| Compound | Space group | Case | Functional | Remark | Result |
|---|---|---|---|---|---|
| monoclinic CuSn2GaO4 | C2/m | uniaxially strained by +1% along [001] | PBEsol | - | lowest optical phonon at the zone centre (negative if imaginary) 81.17 cm⁻¹ |
| orthorhombic K2SICl3Br2 | Fmm2 | - | MACE-MPA-0+D3(BJ) (machine-learned potential) | without LO-TO splitting | top optical phonon 303 cm⁻¹ |
| MgInGaHfO6 | R3 | - | RPA@r²SCAN | - | energy of formation -2.67 eV per atom |
| RbCN | Pmmn | - | vdW-DF-cx | - | elastic Debye temperature 164.4 K |